SnC₂O₄ in No. 15, substitutional silicon impurity at the carbon site (SiC), 1 in 12 / rVV10 / calculated largest energy gap near the Fermi level: 2.025 eV / calculated energy of the lowest unoccupied state relative to the highest occupied state: 2.025 eV
(112̄0)-oriented Cu₂SrSe₂ surface in No. 164, 8.2 Å film / HISS (remark: doubtful: it includes the strain energy of another functional's geometry) / surface energy γ: 0.44 J/m^2
ZnAl2Te4 in P-42m, Ga substituting for Zn, 1 in 4 / HSE06 hybrid DFT / calculated largest energy gap near the Fermi level: 1.405 eV / calculated energy of the lowest unoccupied state relative to the highest occupied state: 0.000 eV
β-MoB₂, substitutional nitrogen impurity at the boron site (NB) (site 2 of 2), 1 in 16 / r2SCAN meta-GGA / ΔE_sub: 4.30 eV